Calculated properties

Crystal	System	Functional	Remark	Result
BBr3 + SiH2Cl2 → BHBr2 + SiHBrCl2 (gas-phase ligand exchange)	-	transition-state theory with Eckart tunneling on ωB97M-V//ωB97X-D3(BJ)	not checked against measurements	high-pressure-limit log₁₀(reaction efficiency per collision) at 100 °C -17.0; high-pressure-limit log₁₀(reaction efficiency per collision) at 200 °C -14.6; high-pressure-limit log₁₀(reaction efficiency per collision) at 300 °C -13.1; high-pressure-limit log₁₀(reaction efficiency per collision) at 400 °C -11.9
the gas-phase ligand exchange Ti(N(CH3)2)2Cl2 + Al(CH3)3 → Ti(N(CH3)2)(CH3)Cl2 + Al(N(CH3)2)(CH3)2	-	transition-state theory with Eckart tunneling on ωB97M-V//ωB97X-D3(BJ)	not checked against measurements; overstated, as the saddle lies below the reactants	high-pressure-limit log₁₀(reaction efficiency per collision) at 100 °C -7.1; high-pressure-limit log₁₀(reaction efficiency per collision) at 200 °C -6.9; high-pressure-limit log₁₀(reaction efficiency per collision) at 300 °C -6.8; high-pressure-limit log₁₀(reaction efficiency per collision) at 400 °C -6.7
gas-phase abstraction Al(CH3CH(CH3)O)(CH3)2 + O → Al(CH3C(CH3)O)(CH3)2 + OH	-	transition-state theory with Eckart tunneling on ωB97M-V//ωB97X-D3(BJ)	in ωB97M-V at 300 °C it's limited by collisions, so only an upper bound; overstated, as the saddle lies below the reactants; the pair may be trapped as a complex	high-pressure-limit log₁₀(reaction efficiency per collision) at 100 °C 0.0; high-pressure-limit log₁₀(reaction efficiency per collision) at 200 °C 0.0; high-pressure-limit log₁₀(reaction efficiency per collision) at 300 °C 0.0; high-pressure-limit log₁₀(reaction efficiency per collision) at 400 °C 0.0
abstraction SiH(CH3)3(g) + CH3(g) → Si(CH3)3(g) + CH4(g)	-	transition-state theory with Eckart tunneling on ωB97M-V//ωB97X-D3(BJ)	-	high-pressure-limit log₁₀(reaction efficiency per collision) at 100 °C -8.4; high-pressure-limit log₁₀(reaction efficiency per collision) at 200 °C -7.4; high-pressure-limit log₁₀(reaction efficiency per collision) at 300 °C -6.8; high-pressure-limit log₁₀(reaction efficiency per collision) at 400 °C -6.3
HfF4 + SiCl(CH3)3 → HfClF3 + SiF(CH3)3 (gas-phase ligand exchange)	-	transition-state theory with Eckart tunneling on ωB97M-V//ωB97X-D3(BJ)	not checked against measurements	high-pressure-limit log₁₀(reaction efficiency per collision) at 100 °C -8.8; high-pressure-limit log₁₀(reaction efficiency per collision) at 200 °C -8.0; high-pressure-limit log₁₀(reaction efficiency per collision) at 300 °C -7.5; high-pressure-limit log₁₀(reaction efficiency per collision) at 400 °C -7.1
gas-phase ligand exchange MoCp2Cl2 + AlH3 → MoHCpCl2 + AlH2Cp	-	transition-state theory with Eckart tunneling on ωB97M-V//ωB97X-D3(BJ)	not checked against measurements; a lower saddle may exist; needs a change of spin, so may be far slower; another path, which needs no crossing of spins, may set the rate	log_10(reactive collisions/total collisions) at 100 °C for the triplet path in the high-P limit -7.7; log_10(reactive collisions/total collisions) at 200 °C for the triplet path in the high-P limit -7.0; log_10(reactive collisions/total collisions) at 300 °C for the triplet path in the high-P limit -6.5; log_10(reactive collisions/total collisions) at 400 °C for the triplet path in the high-P limit -6.2
gas-phase reaction HfCpCl3 + Si(OCH3)(OSiH3)3 → Hf(CH3O)Cl3 + Si(OSiH3)3(cyclo[CHCHCHCHCH])	second reactant: a molecular model of a methoxy group; surface modeled: silica	transition-state theory with Eckart tunneling on ωB97M-V//ωB97X-D3(BJ)	not checked against measurements; another of the model's groups binds in the highest saddle, which may lie too low	high-pressure-limit log₁₀(reaction efficiency per collision) at 100 °C -25.7; high-pressure-limit log₁₀(reaction efficiency per collision) at 200 °C -22.1; high-pressure-limit log₁₀(reaction efficiency per collision) at 300 °C -19.7; high-pressure-limit log₁₀(reaction efficiency per collision) at 400 °C -18.0
the gas-phase protolysis TaH(NH2)2Cp2 + NH3 → Ta(NH2)3Cp2 + H2	-	transition-state theory with Eckart tunneling on ωB97M-V//ωB97X-D3(BJ)	this method missed its lab check on rates	high-pressure-limit log₁₀(reaction efficiency per collision) at 100 °C -17.6; high-pressure-limit log₁₀(reaction efficiency per collision) at 200 °C -14.9; high-pressure-limit log₁₀(reaction efficiency per collision) at 300 °C -13.0; high-pressure-limit log₁₀(reaction efficiency per collision) at 400 °C -11.7
gas-phase protolysis SiH(N(CH3)2)(OCH3)2 + CH3OH → Si(N(CH3)2)(OCH3)3 + H2	-	transition-state theory with Eckart tunneling on ωB97M-V//ωB97X-D3(BJ)	this method missed its lab check on rates	high-pressure-limit log₁₀(reaction efficiency per collision) at 100 °C -20.6; high-pressure-limit log₁₀(reaction efficiency per collision) at 200 °C -17.6; high-pressure-limit log₁₀(reaction efficiency per collision) at 300 °C -15.6; high-pressure-limit log₁₀(reaction efficiency per collision) at 400 °C -14.2
the gas-phase abstraction Cu(Me-amd) + H → Cu(CH3NC(CH2)NCH3) + H2	Me-amd: N,N'-dimethylacetamidinate	transition-state theory with Eckart tunneling on ωB97M-V//ωB97X-D3(BJ)	not checked against measurements	high-pressure-limit log₁₀(reaction efficiency per collision) at 100 °C -6.6; high-pressure-limit log₁₀(reaction efficiency per collision) at 200 °C -5.8; high-pressure-limit log₁₀(reaction efficiency per collision) at 300 °C -5.3; high-pressure-limit log₁₀(reaction efficiency per collision) at 400 °C -4.8
gas-phase ligand transfer Mo(N(CH3)2)4 + Al(CH3)3 -> Mo(N(CH3)2)3(CH3) + Al(N(CH3)2)(CH3)2	-	transition-state theory with Eckart tunneling on ωB97M-V//ωB97X-D3(BJ)	not checked against measurements; overstated, as the saddle lies below the reactants	high-pressure-limit log₁₀(reaction efficiency per collision) at 100 °C -5.8; high-pressure-limit log₁₀(reaction efficiency per collision) at 200 °C -5.7; high-pressure-limit log₁₀(reaction efficiency per collision) at 300 °C -5.6; high-pressure-limit log₁₀(reaction efficiency per collision) at 400 °C -5.5
vapor-phase GeH2 insertion into a bond of AlCl3 producing Al(GeH2Cl)Cl2	-	transition-state theory with Eckart tunneling on ωB97M-V//ωB97X-D3(BJ)	this method missed its lab check on rates; in ωB97M-V at 300 °C it's limited by collisions, so only an upper bound; overstated, as the saddle lies below the reactants; may be far slower at low pressure	high-pressure-limit log₁₀(reaction efficiency per collision) at 100 °C 0.0; high-pressure-limit log₁₀(reaction efficiency per collision) at 200 °C 0.0; high-pressure-limit log₁₀(reaction efficiency per collision) at 300 °C 0.0; high-pressure-limit log₁₀(reaction efficiency per collision) at 400 °C 0.0
the gas-phase protolysis RuO(OH)2F2 + H2O → RuO(OH)3F + HF	-	transition-state theory with Eckart tunneling on ωB97M-V//ωB97X-D3(BJ)	this method missed its lab check on rates	high-pressure-limit log₁₀(reaction efficiency per collision) at 100 °C -8.1; high-pressure-limit log₁₀(reaction efficiency per collision) at 200 °C -7.4; high-pressure-limit log₁₀(reaction efficiency per collision) at 300 °C -7.0; high-pressure-limit log₁₀(reaction efficiency per collision) at 400 °C -6.6
the gas-phase oxidative addition MoI4 + H2 → MoH2I4	-	transition-state theory with Eckart tunneling on ωB97M-V//ωB97X-D3(BJ)	this method missed its lab check on rates; in ωB97M-V at 300 °C it's limited by the product's own Gibbs energy, so only an upper bound; needs a change of spin, so may be far slower; may be far slower at low pressure; a path in another spin may be far faster; the path was sought to a higher form of the product, so it may be slower	log10 P_rxn (per collision, singlet channel, T = 100 °C, high-pressure limit) -20.2; log10 P_rxn (per collision, singlet channel, T = 200 °C, high-pressure limit) -16.6; log10 P_rxn (per collision, singlet channel, T = 300 °C, high-pressure limit) -14.3; log10 P_rxn (per collision, singlet channel, T = 400 °C, high-pressure limit) -12.6
MoI4 + SiH2Cl2 → MoHI3 + SiHCl2I (gas-phase ligand exchange)	-	transition-state theory with Eckart tunneling on ωB97M-V//ωB97X-D3(BJ) (ωB97X-V for some structures)	not checked against measurements	high-pressure-limit log₁₀(reaction efficiency per collision) at 100 °C -17.5; high-pressure-limit log₁₀(reaction efficiency per collision) at 200 °C -15.0; high-pressure-limit log₁₀(reaction efficiency per collision) at 300 °C -13.3; high-pressure-limit log₁₀(reaction efficiency per collision) at 400 °C -12.1
the gas-phase abstraction SiH2Cl2 + GeH3 → SiH2Cl + GeH3Cl	-	transition-state theory with Eckart tunneling on ωB97M-V//ωB97X-D3(BJ)	-	high-pressure-limit log₁₀(reaction efficiency per collision) at 100 °C -18.3; high-pressure-limit log₁₀(reaction efficiency per collision) at 200 °C -15.3; high-pressure-limit log₁₀(reaction efficiency per collision) at 300 °C -13.3; high-pressure-limit log₁₀(reaction efficiency per collision) at 400 °C -11.9